Crystal & Space group & System & Method & Result & observed \\
\hline
tetragonal Hg$_{2}$TeS & P4/mmm & - & DFT (PBE) & formation energy 0.31 eV per atom & - \\
WTi3O8 & C222 & +3% biaxial strain in the (010) plane & PW91 & calculated band gap 0.00 eV & - \\
hcp Sc & - & - & DFT (r2SCAN) & lowest optical phonon at the zone centre (negative if imaginary) 128.7 cm⁻¹ & - \\
trigonal InGa$_{3}$Al$_{2}$P$_{6}$ & P3m1 & - & TPSS & formation energy -0.43 eV per atom & - \\
rock-salt NbC & Fm-3m & - & optB88-vdW & elastic constant C44 163.8 GPa; Poisson's ratio (Hill average) 0.226; longitudinal speed of sound in a polycrystal 8.574 km/s; transverse speed of sound in a polycrystal 5.102 km/s; elastic Debye temperature 746.2 K & C44 = 150 GPa (rock salt, single crystal), Poisson's ratio = 0.21 (fcc), Debye temperature = 742 K (from elastic constants, per gram-atom basis, average or preferred value) \\
trigonal In$_{2}$AlP$_{2}$As & P3m1 & - & DFT (PBEsol) & lowest optical phonon at the zone centre (negative if imaginary) 42.07 cm⁻¹ & - \\
B20 CoSi & P2$_{1}$3 & - & DFT (PBEsol) & volume 10.5 Å³ per atom & - \\
In2Ga3N5 & C2 & - & DFT (PBE) & longitudinal speed of sound in a polycrystal 6.317 km/s; transverse speed of sound in a polycrystal 3.505 km/s; elastic Debye temperature 490.1 K & - \\